PET-OMAD-S (machine-learned potential) run on SrCa2Zn2 [P4/mbm], Cd substituting for Zn, 1 in 12 finished: substitution energy = -0.25 eV
BEEF-vdW run on Fe3PtNi2 [Pmma] finished: theoretical band gap = 0.00 eV
MS-B86bl run on GeSi₄ [I4₁/amd, No. 141] (remark: doubtful: it includes the strain energy of another functional's geometry) finished: formation energy = 0.01 eV per atom
SG4 run on AlMo₄TiW₂ [R3̄m, No. 166], Al_Ti⁰ defect, 32-atom simulation cell finished: density of states within about 0.4 eV of the Fermi level = 0.843 states/eV per atom
r2SCAN+D4 run on CaCuO2 [P4/mmm], neutral F interstitial, 32-atom cell, from the pure elements finished: formation energy = -1.59 eV
DFT-HSE06 run on CHf₂Se (112̄0) [R3m, No. 160], 5.1 Å thick layer finished: theoretical band gap = 0.17 eV
AM05 run on CoFe₄Si, film with its surfaces parallel to the (101) planes, ca. 11 Å thick, in the ordered crystal's own setting, outermost Fe sites occupied by Os finished: theoretical band gap = 0.00 eV
DFT-r2SCAN run on NbTaW₂ (110) [P4/mmm, No. 123], 6.8 Å thick layer finished: mean distance to the nearest neighbour = 2.761 Å, distance between the film's outermost nuclei = 4.572 Å, shortest distance between two atoms = 2.745 Å
DFT-HSE06 run on Au2Cu [I4/mmm], (001) surface, 22.9 Å film (remark: doubtful: it includes the strain energy of another functional's geometry) finished: surface energy = 0.78 J/m²
DFT-r2SCAN run on Nb4Ru5Co [C2/m] finished: mean distance from Nb to its 8 nearest neighbours = 2.680 Å
AM05 run on AlB2-type magnesium diboride [P6/mmm, No. 191], Ta_Mg defect, substitution level 1/18 finished: density of states within about 0.4 eV of the Fermi level = 0.219 states/eV per atom
DFT-r2SCAN run on CaHfLa₂O₆ [P2₁/c, No. 14], Na_Ca defect, substitution level 1/4 finished: lattice constant a = 5.772 Å, lattice constant b = 6.016 Å, lattice constant c = 10.09 Å, mean distance from the doped site to its 6 nearest neighbours = 2.352 Å, change in volume per atom = -0.133 %
DFT-PBEsol run on AlGa₅P₃Sb₃ [Pmm2, No. 25], P_Ga⁰ defect (site 1 of 5), 24-atom simulation cell finished: theoretical gap between filled and empty levels = 0.000 eV
r2SCAN+rVV10 run on GaInSeTe [P6₃mc, No. 186], two-dimensional (2D) nanosheet, 2L (remark: doubtful) finished: electron affinity = 4.49 eV
DFT-PBEsol run on Pb3SSeTe [C2/m], (100) surface, 19.5 Å film finished: theoretical band gap = 0.29 eV
DFT (LDA) run on kesterite-type Cu₂GeTe₄Zn, Rh_Cu defect (site 2 of 2), substitution level 1/8 (remark: doubtful: it includes the strain energy of another functional's geometry) finished: substitution energy = 0.61 eV